Calculated properties

Calculations on Na$_2$BaTa$_2$O$_7$ in I4/mmm with r²SCAN with spin–orbit coupling yield a spin splitting ΔE$_{VB}$ of 0.00 meV, a valence-band spin-splitting coefficient α of 0.00 eV Å, a CB spin splitting of 0.00 meV and a CB spin-splitting coefficient α of 0.00 eV Å.

With r²SCAN with spin–orbit coupling, we obtain for Nb$_2$FePtSn$_2$ in I$\bar{4}$2d a spin splitting ΔE$_{VB}$ of 13 meV, a valence-band spin-splitting coefficient α of 0.12 eV Å and a CB spin splitting of 0.00 meV.